Calculated properties

compound  space group  system  functional  remark  isotropic ¹¹⁹Sn hyperfine coupling constant A_iso [MHz]  anisotropic ¹¹⁹Sn hyperfine coupling constant b (A∥ = a + 2b) [MHz]
rutile SnO2  P42/mnm  Mg on Sn's site, charge +1, spin 3/2, about Cs symmetry, nucleus: Sn with 6 O at 2.06 to 2.10 Å, 4.26 Å from the atom with the most spin, mean of 2 alike  PBEsol on HSE06 geometries  a lower, rearranged state exists; the ground state is unsure; not a gapped ground state in this method; the isotropic part lacks core polarization  12.6  -0.25